DFT results

formula, symmetry, method, remark, undoped carriers of each sign (900 K) [per cm³]
silver metaniobate, Cmcm, r2SCAN + spin-orbit coupling, "The undoped crystal's own electrons and holes change the coefficient by 10 μV/K or more up to 10¹⁸ per cm³ at 900 K, and the second set's often at heavier doping and lower temperature too. Those values hang on the gap, and on giving electrons and holes the same relaxation time. r2SCAN usually makes a gap too narrow. HSE06 gives these bands a gap of 2.36 eV", 9.9e+16